Simulation summary

crystal; symmetry; method; formation energy [eV per atom]
Li2Ta5Ru3Ir3Al2Sn3; C2; DFT (r2SCAN); -0.56
MgZrN2; R-3m; DFT (r2SCAN); -1.60
Sr4PtBO3N; P4/nmm; DFT (LDA); -2.27
Ba4Zr3TiO12; P4/mmm; hybrid DFT (HSE06); -3.36
HfPd5Pb2; I4/mmm; DFT (r2SCAN); -0.52
InPaO4; P2/c; DFT (r2SCAN); -3.02
HfZr2C2; C2/c; DFT (r2SCAN); -0.85
Ru2TeS3; R3; r²SCAN+rVV10; -0.56